PBEsol on r2SCAN geometries gives Ga impurity in MoP (space group P6̄m2) (chemical potentials bounded by the elemental phases or spontaneous vacancy formation, competing compounds not considered) (remark: the same calculation in r2SCAN missed its lab check) an equilibrium activation energy of diffusion by P vacancies, from its most stable site (Mo-rich) of 3.61 eV and an equilibrium activation energy of diffusion by P vacancies, from its most stable site (P-rich) of 5.13 eV.